Calculations on ordered Sn0.25Ge0.625Si0.125 (space group R3m) with r2SCAN+rVV10 (remark: doubtful: it includes the strain energy of another functional's geometry) yield a ΔE_f of 0.1 eV per atom. With MACE-MPA-0 (machine-learned potential), we obtain for FeCoNi2 (space group I-4m2) a volume per atom of 11 Å^3/atom. Calculations on PtNi3 (space group Pmmm) (+2.4% uniaxial strain along [010]) with PET-OMat-S (machine-learned potential) yield an elastic strain energy of 2.955 meV per atom and a σ_uniaxial (tensile > 0) of 3.366 GPa. With optB88-vdW, we obtain for HfPtS4 (space group P2/m) an average electron effective mass of 0.41 m0.